First-principles data

GGA-PBEsol run on rhombohedral Mo₄AlSe₈ (space group R3m) finished: net magnetization = 0.1 μB per atom
GGA-PBEsol run on Ba3ZrOsO7 (space group I4mm), on the lattice of Sr3ZrOsO7 finished: net magnetization = 0.0 μB per atom
GGA-PBE run on cubic NiCr₂Se₄ (space group Fd-3m) (remark: doubtful) finished: net magnetization = 0.6 μB per atom
PBE+U run on CoBr2, sheet finished: net magnetization = 1.0 μB per atom
RPBE run on rhombohedral Li₂MnV₃O₈ (space group R3m) finished: net magnetization = 0.6 μB per atom
GGA-PBEsol run on tetragonal Co₃Pt₂Ni₃ (space group P-4m2), +2% biaxial strain parallel to (001), zero out-of-plane strain finished: net magnetization = 1.0 μB per atom
GGA-PBE run on orthorhombic Co₃Pd (space group Pmmm) finished: net magnetization = 1.4 μB per atom
GGA-PBEsol run on CrZn3As2Cl2 (space group Cmm2), +6.75% shear strain between [010] and [001] finished: net magnetization = 0.5 μB per atom